Computed values

[DFT-PBEsol] TiWO5 (Pmn21), +0.5% biaxial strain in the (010) plane: longest center-to-vertex distance in the W coordination polyhedron = 2.081 angstrom, out-of-plane strain normal to (010) = -0.288 %